trigonal ZnY6Ge2S14 in P3 by HSE06 hybrid DFT → theoretical E_gap 3.13 eV
RuIrSe4 in Pnma by r2SCAN meta-GGA → theoretical E_gap 0.26 eV
tetragonal GaIr2Fe5 in P4/mmm by r2SCAN meta-GGA → theoretical E_gap 0.00 eV
Bi2VTe5 in P-3m1 by r2SCAN+rVV10 (remark: without spin-orbit coupling) → theoretical E_gap 0.34 eV